crystal  symmetry  method  remark  calculated band gap on the k-point mesh, which may exceed the true gap (0 if below 0.1 eV) [eV]
Ni2HoNdO6  P4/mmm  DFT (r2SCAN)  4f levels left out  0.00
Al2MnScO6  Pc  PBE+U  -  0.67
Co2LuKF8  I422  PBE+U  -  3.30
FeMg2Rb3F9  P6_3/mmc  DFT (r2SCAN)  -  1.06
La4CuCrO8  P4/mmm  DFT (r2SCAN)  -  0.00
Co2Mn3LiO8  Cm  PBE+U  -  0.42
Au6Fe3Sr2  R-3c  DFT-PBE  -  0.00
Ag3V4BaO12  Im-3  PBE+U  -  0.00
CsNiHfF7  Cmcm  PBE+U  -  4.99
MnK3B2O6  Pnnm  DFT (r2SCAN)  -  1.75
V2HfTm2Sb6  Pmmn  DFT-PBE  4f levels left out  0.00
Mn12DyB6  R-3m  DFT-PBE  4f levels left out  0.00
V4Bi5LiO18  Cm  PBE+U  -  2.06
Au4Fe6K  Fddd  DFT-PBE  -  0.00
MnCrBi2O6  C2/c  PBE+U  -  0.96
WCoMn2O6  R3  PBE+U  -  2.21
MnTl4AgF9  Pmc2_1  PBE+U  -  1.08
MnCoTl3O8  P2_1/m  DFT (r2SCAN)  -  0.00
V4Mn2Si5  Ibam  DFT-PBE  -  0.00
ScFe2VO6  Cmc21  PBE+U  -  2.08
Cr4RbF13  I-4  PBE+U  -  2.48
Li4Cu2Fe2O7  C2/c  PBE+U  -  0.46
VAlRbO4  Cm  PBE+U  -  1.76
Sn2V3O9  Cc  PBE+U  -  1.27